Task: estimate the r²SCAN+SOC result for the Al$_2$Cu$_2$Ag$_3$ (11$\bar{2}$0) surface (R3m, #160) (7.0 Å film).
Answer: density of states within about 0.2 eV of the Fermi level 0.269 states/eV per atom

Task: estimate the WC result for the (100) surface of PtCu3 (I4/mmm) (7.4 Å film).
Answer: density of states within about 0.2 eV of the Fermi level 0.374 states/eV per atom

Task: estimate the r2SCAN result for the AuY (100) surface (Cmcm, #63) (7.4 Å film).
Answer: density of states within about 0.2 eV of the Fermi level 0.939 states/eV per atom

Q: What does LDA give for AuCo$_2$Zr$_2$ (P4/mbm, #127)?
A: The density of states within about 0.2 eV of the Fermi level is 0.934 states/eV per atom.

Task: estimate the MS-B86bl result for the MnTa$_2$ (001) surface (I4/mmm, #139) (14.5 Å film).
Answer: density of states within about 0.2 eV of the Fermi level 0.720 states/eV per atom

Q: What does LDA give for CoSeBr (Pmmn, #59)?
A: The density of states within about 0.2 eV of the Fermi level is 0.460 states/eV per atom and the largest spin moment on one atom is 0.000 μB.

Task: estimate the r2SCAN result for the AgAuMgBa (11$\bar{2}$0) surface (R3m, #160) (9.5 Å film).
Answer: density of states within about 0.2 eV of the Fermi level 0.520 states/eV per atom

Q: What does r2SCAN give for the (110) surface of V3Ir (Fm-3m) (8.4 Å film)?
A: The density of states within about 0.2 eV of the Fermi level is 0.853 states/eV per atom.

Q: What does rev-vdW-DF2 give for the (100) surface of Pd4Ge (Cmmm) (4.0 Å film) (remark: doubtful)?
A: The density of states within about 0.2 eV of the Fermi level is 0.736 states/eV per atom.

Task: estimate the HISS result for the Ni$_2$CaP$_4$ (100) surface (Fddd, #70) (6.4 Å film).
Answer: density of states within about 0.2 eV of the Fermi level 0.296 states/eV per atom

Task: estimate the r²SCAN+D3(BJ)-ATM result for Sc4Ga2O (I4/mmm).
Answer: density of states within about 0.2 eV of the Fermi level 0.417 states/eV per atom

Task: estimate the r2SCAN result for Co4Ga3Ge (P4/mmm).
Answer: density of states within about 0.2 eV of the Fermi level 0.410 states/eV per atom, spin polarisation near the Fermi level 27.10 % and largest spin moment on one atom 0.777 μB

Q: What does PBEsol give for the CuK$_2$O$_2$ (100) surface (I4/mmm, #139) (7.7 Å film)?
A: The density of states within about 0.2 eV of the Fermi level is 0.851 states/eV per atom, the spin polarisation near the Fermi level is -98.86 % and the largest spin moment on one atom is 0.499 μB.

Task: estimate the HSE06 result for the (11-20) surface of Ba2NiCu (R3m) (4.3 Å film).
Answer: density of states within about 0.2 eV of the Fermi level 0.791 states/eV per atom

Task: estimate the r2SCAN result for the (10-11) surface of Co3Ge2 (R-3m) (16.6 Å film).
Answer: density of states within about 0.2 eV of the Fermi level 0.662 states/eV per atom, spin polarisation near the Fermi level -26.54 % and largest spin moment on one atom 1.894 μB

Task: estimate the r2SCAN result for the Ti$_4$Zr (110) surface (I4/m, #87) (13.9 Å film).
Answer: density of states within about 0.2 eV of the Fermi level 1.381 states/eV per atom